First-principles data

PBEsol ΔSCF on r2SCAN+rVV10 geometries predicts that a C atom (bonded to 2 H, N and C; C-N 1.49 Å, C-C 1.52 Å; one of 2 alike) of intact adsorbed SiH2(NEt2)2 on bare NiSi(010), in the setting Pnma, whose b is the shortest axis (coverage 0.44 per nm²) (remark: its lab check passed, but had no case like this; the thin slab distorts; the surface is metastable, as it has a lower form) has a C 1s core-level binding energy relative to E_F (calibrated against one experimental peak) of 285.81 eV.
rev-vdW-DF2 gives the band of the antisymmetric Hf-N stretch of N bonded to two C and Hf (mixed with the rock of CH3 bonded to N; symmetric N-C stretch of CH3 bonded to N; 2 modes per cell) at the reacting site after the step Ge-H* + Hf(NMe2)4 → Ge-Hf(NMe2)3* + HNMe2 on (2×1)-reconstructed Ge(100) surface with each dimer atom capped by a single H (cell area 1.3 nm²) (remark: the product may have lower forms) a ⟨d⟩ of the stretching bonds of 2.013 Å.
rev-vdW-DF2 predicts that CO-precovered (3.0 nm⁻²), Si-terminated Mo3Si(110) with adsorbed SiH3 (surface cell area 1.35 nm²) (remark: this method missed its lab check on clean surfaces) has a formation energy w.r.t. SiH4(g) + H2(g) of -1.17 eV and a weakening of adsorption relative to the clean surface (positive if weaker) of 0.01 eV.
r²SCAN predicts that an O atom (bonded to 4 In; 3.07 Å from the defect) at interstitial H (charge -1; as a hydroxyl; nearest metals Zn at 2.5 Å, Zn at 2.6 Å, Zn at 2.6 Å, Ga at 2.7 Å and In at 2.7 Å) in a-In–Ga–Zn–O with cation ratio In:Ga:Zn = 2:1:3 (remark: not checked against measurements; a learned potential made the glass; it may ionize in a larger cell; metals trap two of the electrons, and in HSE06 such forms are almost never as stable as charge +1; without the cell's charged background, about 0.2 eV higher per unit of positive charge; with the core hole its sign may differ) has an initial-state O 1s core-level binding energy shift relative to the O average in the defect-free film of -0.15 eV and a defect-induced initial-state shift in the O 1s binding energy of the same atom of -0.18 eV.
transition-state theory on RPBE//r2SCAN+rVV10 gives the reaction O-Zr(NMe2)3* + H2 → O-ZrH(NMe2)2* + HNMe2 (co-reactant's ligand exchange; following O-H* + Zr(NMe2)4 → O-Zr(NMe2)3* + HNMe2; the grafted Zr is bonded to one O and one OH of the surface) on α-cristobalite SiO2(101) with 4.9 single silanols per nm² (1.63 nm² cell) (remark: r2SCAN+rVV10 missed its lab check on barriers; the starting surface has a lower form) a log10 of the pseudo-first-order rate constant (s⁻¹) for reaction of a free site with the gas at 1 Torr and 100 °C of -12.3, a log10 of the pseudo-first-order rate constant (s⁻¹) for reaction of a free site with the gas at 1 Torr and 200 °C of -8.9, a log10 of the pseudo-first-order rate constant (s⁻¹) for reaction of a free site with the gas at 1 Torr and 300 °C of -6.7 and a log10 of the pseudo-first-order rate constant (s⁻¹) for reaction of a free site with the gas at 1 Torr and 400 °C of -5.1.
r²SCAN predicts that interstitial B in Ta2C (space group P-3m1) (another low site, B takes a site of C and pushes that atom out, B next to 6 Ta and 1 C, host C displaced off the lattice sites, 0.11 Å from the nearest ideal C site) has a lowest of the three local vibrational mode energies of B (host atoms fixed) of 85 meV, a B LVM energy (middle of 3 modes, fixed host) of 89 meV and a ħω_max of the three B modes (fixed host) of 89 meV.
B3LYP-D4/C-PCM predicts that third intermediate, aqueous hydrolysis of Si-O in Si(OH)2F-OSiH3 (cluster model of SiO2) (6 further explicit waters, in pure water, associative path; at this point: adduct) has a Si–O distance to the leaving group of 1.917 Å.
transition-state theory with Eckart tunneling on r2SCAN-D4//ωB97X-D3(BJ) (ωB97X-V for some structures) gives the gas-phase ligand exchange WH3(O)F + SiH4 → WH4(O) + SiH3F (remark: not checked against measurements) a common logarithm of the high-pressure limiting rate coefficient in cm³ molecule⁻¹ s⁻¹ at 100 °C of -21.0, a common logarithm of the high-pressure limiting rate coefficient in cm³ molecule⁻¹ s⁻¹ at 200 °C of -19.4, a common logarithm of the high-pressure limiting rate coefficient in cm³ molecule⁻¹ s⁻¹ at 300 °C of -18.3 and a common logarithm of the high-pressure limiting rate coefficient in cm³ molecule⁻¹ s⁻¹ at 400 °C of -17.5.
HSE06 (partly with r2SCAN force constants) + T-matrix and Boltzmann transport gives Ir on Al's site in wurtzite AlN (space group P63mc) (charge -1, 3 unpaired electrons, no free-carrier scattering, 1e20 defects/cm³, averaged over directions) (remark: the same calculation in r2SCAN missed its lab check on dopants that give free carriers; the defect's scattering is probably a little low; leaves out scattering by the defect's spin or reorientation) a lattice contribution to thermal conductivity at 300 K including boundary scattering with L_b = 20 nm of 28.7 W m⁻¹ K⁻¹, a lattice contribution to thermal conductivity at 300 K including boundary scattering with L_b = 100 nm of 59.6 W m⁻¹ K⁻¹ and a lattice contribution to thermal conductivity at 300 K including boundary scattering with L_b = 1000 nm of 90.1 W m⁻¹ K⁻¹.
LAK on r2SCAN geometries predicts that an O atom (bonded to 1 In, 2 Ga and 1 Zn; 2.75 Å from the defect) at an O vacancy holding one H (charge -1; as H on metal; the missing O was bonded to 2 In, 1 Ga and 1 Zn; nearest metals In at 2.1 Å, Zn at 2.1 Å, Ga at 2.3 Å, In at 2.9 Å and Ga at 3.4 Å) in a-In–Ga–Zn–O with cation ratio In:Ga:Zn = 2:3:1 (remark: such values missed their lab check; a learned potential made the glass; it may ionize in a larger cell; metals trap two of the electrons, and in HSE06 such forms are almost never as stable as charge +1) has a ¹⁷O QCC (C_Q) of 1.38 MHz.
r²SCAN gives a Zn atom (bonded to 4 O; 2.76 Å from the defect) at an O vacancy (charge 0; the missing O was bonded to 3 Ga; nearest metals Ga at 2.2 Å, Ga at 2.3 Å, Ga at 2.3 Å, Zn at 2.8 Å and Ga at 3.1 Å) in a-In–Ga–Zn–O with cation ratio In:Ga:Zn = 1:4:1 (remark: such values missed their lab check; a learned potential made the glass; includes a lasting rearrangement of the glass) a ⁶⁷Zn quadrupole coupling C_Q (eQV_zz/h) of 21.1 MHz and a η_Q of 0.56.
r2SCAN+rVV10 + SOC predicts that OH on S's site in free-standing monolayer GeS (puckered) (remark: such values missed their lab check) has an E(+1/0) - E_VBM of 0.89 eV, an E_CBM - E(+1/0) of 1.07 eV, a vacuum-referenced (+1/0) charge transition level of -4.45 eV, an E(0/-1) - E_VBM of 1.36 eV, an E_CBM - E(0/-1) of 0.60 eV and a vacuum-referenced (0/-1) charge transition level of -3.98 eV.
DD-RSH-CAM predicts that a Pt substitutional on Al in Al4Sb3As (space group #215) (chemically ordered alloy) has a d_min(Pt–As), q = +1 of 2.44 Å, an off-center distance of the Pt dopant, charge state +1 of 0.25 Å, a d_min(Pt–As), q = 0 of 2.45 Å, an off-center distance of the Pt dopant, charge state 0 of 0.24 Å, a d_min(Pt–As), q = -1 of 2.46 Å and an off-center distance of the Pt dopant, charge state -1 of 0.19 Å.
r²SCAN predicts that Rh on Si's site in TiSi (space group Pnma) (rich limits set by the pure elements or spontaneous vacancies, ignoring other compounds) (remark: not checked against measurements) has a solution energy of Rh under Ti-rich conditions, relative to bulk Rh of -0.67 eV and a solution energy of Rh under Si-rich conditions, relative to bulk Rh of 0.94 eV.
optB88-vdW//rev-vdW-DF2 predicts that CH3O(ads) on CO-precovered Ir(211) with a CO areal density of 9.1 × 10^14 cm⁻² (surface cell area 1.09 nm²) (remark: the same calculation in rev-vdW-DF2 missed its lab check on clean surfaces) has a formation energy relative to CH4(g), H2O(g) and H2(g) of 1.33 eV and a weakening of adsorption relative to the clean surface (positive if weaker) of 1.15 eV.
LAK ΔSCF on r2SCAN geometries gives a Mo atom (bonded to 1 O at 2.19 Å, 9 Mo at 2.61 to 3.12 Å and 1 Y at 3.46 Å; bonded to the added Y; in the electrode's outer plane) at Y on Al's site (2.4 Å into the amorphous Al2O3 from the electrode's outer plane) in a stack of Mo(110)/a-Al2O3/Mo(110) stack with 6.2 extra O atoms per nm² (remark: atoms' shifts narrowly missed their lab check; one small model of the interface; the stack has a lower, rebuilt form) a Fermi-level-referenced Mo 3d5/2 binding energy (calibrated with one measured line) of 228.14 eV and a shift in the molybdenum 3d binding energy from its average in the interior of the electrode in the structure without the defect of 0.02 eV.
r²SCAN gives a Ga atom (bonded to 4 O; 2.90 Å from the defect) at an O vacancy (charge +2; the missing O was bonded to 1 In and 2 Ga; nearest metals In at 2.4 Å, Ga at 2.9 Å, In at 3.3 Å, Ga at 3.4 Å and Ga at 3.5 Å) in amorphous oxide of In and Ga in the atomic ratio 1:1 (remark: such values missed their lab check; a learned potential made the glass; includes a lasting rearrangement of the glass) a ⁷¹Ga quadrupole coupling constant (C_Q) of 26.2 MHz and a η_Q of 0.74.
LAK on r2SCAN geometries gives an O atom (bonded to 1 In and 3 Zn; 2.86 Å from the defect) at an O vacancy holding one H (charge +1; as H on metal; the missing O was bonded to 1 Ga and 3 Zn; nearest metals Zn at 1.9 Å, Zn at 1.9 Å, Ga at 2.4 Å, Zn at 3.0 Å and Ga at 3.4 Å) in a-In–Ga–Zn–O with cation ratio In:Ga:Zn = 1:3:2 (remark: such values missed their lab check; a learned potential made the glass) a ¹⁷O QCC (C_Q) of 2.92 MHz.
PBE0-D3(BJ)//ωB97X-D3(BJ) gives the gas-phase dissociative ionization e⁻ + Ti(NH2)2(NMe2)2 → Ti(NH2)2(NMe2) + NMe2⁺ (rearranged) + 2 e⁻ (remark: not checked against measurements) an E_th (thermochemical, 0 K) of 8.99 eV.
RPBE gives an individual W adatom on Al(111) at +1.5% (tensile) in-plane biaxial strain (remark: not checked against measurements) a hopping diffusion barrier E_hop along the lowest-barrier direction of 0.500 eV and an adatom–substrate atom exchange barrier of 0.107 eV.
r2SCAN on HSE06 geometries gives a Co substitutional on Ti in anatase (titanium dioxide) (charge +2, spin 3/2, about C1 symmetry, nucleus: Ti with 6 O at 1.86 to 2.32 Å, 3.13 Å from the atom with the most spin) (remark: hardly checked against measurements for such a metal; a lower, rearranged state exists; in a test radical the isotropic part was over 25% off the all-electron value) an isotropic hyperfine parameter a for ⁴⁷Ti of 1.43 MHz and an axial component of the ⁴⁷Ti hyperfine tensor, (A∥ − a_iso)/2 of -0.08 MHz.
DD-RSH-CAM gives a vanadium substitutional on Al in YAl3N4 (space group #8) (alloy with ordered site occupancy, 2a crystallographic site with 4 adjacent nitrogen atoms, 1.95 Å away on average) (remark: this method missed its lab check on levels) a ZPL energy for electron capture by the +1 charge state of 2.38 eV, a reorganization energy for electron capture by the q = +1 defect of 0.91 eV, a mean phonon energy E_ph for capture of an electron by the +1 charge state of 89 meV, a lower bound on the Huang–Rhys factor S for electron capture in charge state +1 of 10.2, a classical NMP barrier (e⁻ capture, initial charge state +1) of 0.59 eV and a luminescence peak if a centre of charge +1 captures an electron radiatively of 1.47 eV.
HSE06 gives a Hg substitutional on Si in zinc-blende SiGe (an ordered alloy, charge +1, spin 3/2, about Td symmetry, nucleus: Si with 4 Ge at 2.40 Å, 7.87 Å from the atom with the most spin, mean of 12 alike) (remark: the ground state is unsure; probably depends on the cell's size; sensitive to the k-mesh; the isotropic part lacks core polarization) an isotropic hyperfine constant a(²⁹Si) of -1.41 MHz and an anisotropic ²⁹Si hyperfine constant b (A∥ = a + 2b) of -0.84 MHz.
HSE06 predicts that the complex formed by a Si substitutional on Hf and a Si substitutional on Hf in monoclinic hafnium oxide (charge -1, spin 1/2, about C1 symmetry, nucleus: O with 3 Hf at 2.09 to 2.15 Å, 2.75 Å from the atom with the most spin) (remark: this charge is never the stable one) has a N_p↑ − N_p↓ in the atom's PAW sphere of 0.032 electrons.
LAK on r2SCAN geometries predicts that Lu-doped In2O3 (Ia-3, 4.8×10²⁰ cm⁻³, 1.56% of In sites substituted) (uncharged dopants in a regular array, each next to 6 oxygen atoms, r2SCAN lattice as before doping, point symmetry 2 at the dopant, SOC ignored) (remark: the same calculation in HSE06 missed its lab check; another form is close in energy, and other methods may prefer it) has a calculated E_g(doped) − E_g(undoped), taken between host-like band edges of 0.045 eV.
rev-vdW-DF2 predicts that gaseous Cu3(C9H24N3Si2)2(hmds) (C9H24N3Si2 has SMILES CN(C)C(=N[Si](C)(C)C)[N-][Si](C)(C)C) (from the crystal with space group C2/c, 2 formula units per primitive cell) has a dipole moment μ of 2.33 D, a lowest harmonic vibrational frequency of 25 cm-1, a mean r(Cu–N) of 1.888 Å and an average Cu-Cu separation across bridges of 2.692 Å.
r²SCAN predicts that polar orthorhombic (Pca21) HfO2 with Tb on 6.25% of the cation sites and compensating vacancies on 1.56% of the O sites (stress-free, one quasi-random Hf30Tb2O63 cell, single domain, axis 1 the long one and 3 along the polarization as counted from fluorite) (remark: not checked against measurements) has an elastic constant C11 of 363 GPa, an elastic constant C22 of 393 GPa, an elastic constant C33 of 391 GPa, an elastic constant C23 of 128 GPa, an elastic constant C13 of 109 GPa and an elastic constant C12 of 141 GPa.
r2SCAN+rVV10 gives an O dangling bond (backed by two Al) with F in place of the O near the interface of amorphous Al2O3 on monolayer MoS2 (z = 2.1 Å into amorphous Al2O3, with z = 0 at interface 2) (remark: one site in one model; shallow levels aren't counted) a most stable charge state from VBM to CBM of ML MoS2 of 0.00 e.
GGA-PBEsol gives the band of the antisymmetric Si-C stretch of CH3 bonded to Si (mixed with the rock of CH3 bonded to Si; skeletal bend at Si bonded to two C, N and O; the higher in wavenumber of 2 such; one mode per cell) at the reacting site after the step SiMe2(NMe2)2 → SiMe2(NMe2)* + NMe2* on pristine α-Al2O3(0001) (cell area 1.4 nm²) (remark: such values missed their lab check in r2SCAN+rVV10; other bonds also changed, which the equation doesn't show; the product may have lower forms) an ω_harm of 808 cm-1.
harmonic transition-state theory on r2SCAN+rVV10//rev-vdW-DF2 predicts that the elementary step CHC* → C2* + H* on the Si-terminated (10-12) surface of NbSi2 at a preadsorbed Si coverage of 11.7 nm⁻² (surface cell area 1.53 nm²) (remark: the same calculation in rev-vdW-DF2 missed its lab check on clean surfaces' barriers; the surface itself rearranges; the layer rearranges into a lower form than its reference; the layer has a lower arrangement that the search missed; the barrier may be too high, as the path starts above the reactants' lowest state; a lower path, on which other bonds change too, may exist) has a log10(k_rev/s⁻¹) at 300 °C, per site at unit coverages of -1.9.
r2SCAN+rVV10 predicts that the reaction Zr* + 4 F* + 2 Zn(C2H5)2(g) → Zr vacancy + ZrF2(C2H5)2(g) + 2 ZnF(C2H5)(g) at a top Zr atom (originally bonded to 6 F; already out on the surface, 6.4 Å from its lattice site) on fluorinated m-ZrO2(-111) with 18.0 F/nm² (for a reconstructed variant of the surface, lateral cell area 1.33 nm²) (remark: this method missed its lab check on which materials etch; the surface has many rebuilt forms, and lower ones may exist; the surface is metastable, as it has a lower form) has a ΔE_overall per atom removed of 4.86 eV.
harmonic transition-state theory on RPBE//rev-vdW-DF2 gives the reaction Ru(C2H5)Cp(CO)* → Ru(C2H5)(CO)* + (Cp)* on Ru(10-11) (remark: only an estimate, as no saddle converged) a log10(k_rev/s⁻¹) at 300 °C, per site at unit coverages of 9.0.